Crystal	Symmetry	Case	Method	Remark	Highest phonon wavenumber at q = 0 (without LO–TO splitting) [cm⁻¹]
ordered TaSi₀.₅Ge₀.₅	Pmm2	+1% strain applied along the [010] axis	DFT (r2SCAN)	without LO-TO splitting	366